DFT-LDA gives a Ge substitutional on As in SrAuAs (P63/mmc, #194) (sublattice concentration 1/8) (remark: doubtful: it includes the strain energy of another functional's geometry) an energy of substitution of 0.72 eV.
GGA-PBEsol predicts that a Lu substitutional on Sc in Sc2MoSi2 (P4/mbm, #127) (sublattice concentration 1/12) has an energy of substitution of 0.24 eV.
PET-OMat-S (machine-learned potential) predicts that a Ca substitutional on Mg in MgCo2P2 (I4/mmm, #139) (sublattice concentration 1/5) has an energy of substitution of -1.19 eV.
GGA-PBEsol predicts that In substituting for Zr in ZrNbNO3 (P21) (1 in 4) has an energy of substitution of 7.13 eV.
r²SCAN predicts that a Pb substitutional on Si in SrAuSi (P-6m2, #187) (sublattice concentration 1/8) has an energy of substitution of 0.24 eV.
r²SCAN gives a Ru substitutional on Co (site 1 of 5) in Fe3Co5 (P4mm, #99) (sublattice concentration 1/20) an energy of substitution of 0.57 eV.
PET-OMat-S (machine-learned potential) gives a Pb substitutional on Sb (site 2 of 3) in La2Pd3AuSb4 (C222, #21) (sublattice concentration 1/12) an energy of substitution of 0.54 eV.
r²SCAN+D3(BJ)-ATM predicts that an As substitutional on Se in Mg2CdHgSe4 (I-42m, #121) (sublattice concentration 1/16) (remark: doubtful: it includes the strain energy of another functional's geometry) has an energy of substitution of 2.44 eV.
r²SCAN+rVV10 gives an Al substitutional on Fe in Cs4FeO3 (P-1, #2) (sublattice concentration 1/4) (remark: doubtful: it includes the strain energy of another functional's geometry) an energy of substitution of -2.16 eV.
SevenNet-0 (machine-learned potential) gives a S substitutional on O (2-fold site) in NaInGe2O6 pyroxene (sublattice concentration 1/24) an energy of substitution of 2.92 eV.
DFT-LDA gives Bi substituting for Sn in Hf6MnSn2 (P-62m) (1 in 6) (remark: doubtful: it includes the strain energy of another functional's geometry) an energy of substitution of 0.58 eV.
GGA-PBEsol predicts that an Al substitutional on Sn in Mg3CdSn2O8 (C2/m, #12) (sublattice concentration 1/4) has an energy of substitution of -1.66 eV.
SevenNet-0 (machine-learned potential) gives a vanadium substitutional on Hf in BaHfS3 (Cmmm, #65) (sublattice concentration 1/6) an energy of substitution of 3.08 eV.
r²SCAN gives a Li substitutional on Ir in IrPd7 (Fm-3m, #225) (sublattice concentration 1/4) an energy of substitution of -1.08 eV.
r²SCAN gives an Au substitutional on Ti in B11 TiAg (P4/nmm, #129) (sublattice concentration 1/16) an energy of substitution of 0.27 eV.
r²SCAN+SOC predicts that Cd substituting for Sc (site 3 of 4) in YSc4InN6 (P3m1) (1 in 12) has an energy of substitution of 6.34 eV.
HSE gives a Pb substitutional on Sn in TiNbZnSn (Pmmm, #47) (sublattice concentration 1/8) (remark: doubtful: it includes the strain energy of another functional's geometry) an energy of substitution of 0.86 eV.
r²SCAN predicts that a Lu substitutional on Mo in gamma-MoC (P-6m2, #187) (sublattice concentration 1/18) has an energy of substitution of 2.34 eV.
GGA-PBEsol predicts that Zr substituting for Ga (site 1 of 3) in Ga7Te10 (R32) (1 in 14) has an energy of substitution of 0.80 eV.
PET-OMat-S+D3(BJ) (machine-learned potential) predicts that a Sb substitutional on P (site 1 of 6) in Ga7P6As (Cm, #8) (sublattice concentration 1/12) has an energy of substitution of 1.00 eV.
GGA-PBEsol predicts that an Ag substitutional on Ni (9-fold site) in Mg3TiNi4 (P4/mmm, #123) (sublattice concentration 1/16) has an energy of substitution of 0.80 eV.
optPBE-vdW gives W substituting for Cr in YCr4Cu3O12 (Im-3) (1 in 8) (remark: doubtful: it includes the strain energy of another functional's geometry) an energy of substitution of -1.13 eV.
r²SCAN predicts that a Ga substitutional on Si (6-fold site) in Hf2Ni12Si7 (P-3, #147) (sublattice concentration 1/14) has an energy of substitution of 0.21 eV.
MACE-MPA-0 (machine-learned potential) gives a N substitutional on As (site 7 of 8) in In2GaBAs4 (Pm, #6) (sublattice concentration 1/16) an energy of substitution of 0.81 eV.